HSE06 + transition-state theory with r2SCAN prefactors run on V_O defect in amorphous In-Ga oxide, In/Ga = 1/1, S1 (180-atom structural model) (remark: a learned potential made the glass; not checked against measurements) finished: E_a of defect diffusion in charge state +2, 100–400 °C = 1.46 eV, log10 of the diffusion pre-exponential factor D_0 in cm²/s, charge state +2, 100 to 400 °C = -1.6
HSE06 (relaxed in HSE06) + transition-state theory with r2SCAN prefactors run on oxygen vacancy in 2:1:3 amorphous In-Ga-Zn oxide (In:Ga:Zn cation ratio), S6 (162-atom structural model) (remark: a learned potential made the glass; not checked against measurements) finished: E_a of defect diffusion in charge state +2, 100–400 °C = 1.29 eV, log10 of the diffusion pre-exponential factor D_0 in cm²/s, charge state +2, 100 to 400 °C = -1.5
DD-PBE0 + transition-state theory with r2SCAN prefactors run on interstitial H in amorphous In-Ga oxide (In:Ga = 1:5), 180-atom sample no. 8 (remark: a learned potential made the glass; the activation energy is too high, to judge by measurements) finished: E_a of defect diffusion in charge state +1, 100–400 °C = 1.29 eV, log10 of the diffusion pre-exponential factor D_0 in cm²/s, charge state +1, 100 to 400 °C = -0.6
HSE06 (relaxed in HSE06) + transition-state theory with r2SCAN prefactors run on low-density amorphous InGaZnO4 (mass density 5.53 g/cm³) containing an H_i defect, S5 (168-atom structural model) (remark: a learned potential made the glass; the activation energy is too high, to judge by measurements) finished: E_a of defect diffusion in charge state +1, 100–400 °C = 1.46 eV, log10 of the diffusion pre-exponential factor D_0 in cm²/s, charge state +1, 100 to 400 °C = -1.7
HSE06 + transition-state theory with r2SCAN prefactors run on oxygen vacancy in 1:4:1 amorphous In-Ga-Zn oxide (In:Ga:Zn cation ratio), S5 (174-atom structural model) (remark: a learned potential made the glass; not checked against measurements) finished: E_a of defect diffusion in charge state +2, 100–400 °C = 1.43 eV, log10 of the diffusion pre-exponential factor D_0 in cm²/s, charge state +2, 100 to 400 °C = -1.2
HSE06 + transition-state theory with r2SCAN prefactors run on V_O defect in amorphous Ga-Zn oxide, Ga/Zn = 1/2, S5 (156-atom structural model) (remark: a learned potential made the glass; not checked against measurements) finished: E_a of defect diffusion in charge state +2, 100–400 °C = 1.62 eV, log10 of the diffusion pre-exponential factor D_0 in cm²/s, charge state +2, 100 to 400 °C = 0.4
DD-PBE0 + transition-state theory with r2SCAN prefactors run on H_i defect in amorphous In-Zn oxide, cation ratio In:Zn = 1:3, S6 (153-atom structural model) (remark: a learned potential made the glass; the activation energy is too high, to judge by measurements) finished: E_a of defect diffusion in charge state +1, 100–400 °C = 1.52 eV, log10 of the diffusion pre-exponential factor D_0 in cm²/s, charge state +1, 100 to 400 °C = -1.3
HISS + transition-state theory with r2SCAN prefactors run on H_i defect in amorphous Ga-Zn oxide, cation ratio Ga:Zn = 1:1, S8 (162-atom structural model) (remark: a learned potential made the glass; the activation energy is too high, to judge by measurements) finished: E_a of defect diffusion in charge state +1, 100–400 °C = 1.34 eV, log10 of the diffusion pre-exponential factor D_0 in cm²/s, charge state +1, 100 to 400 °C = -0.9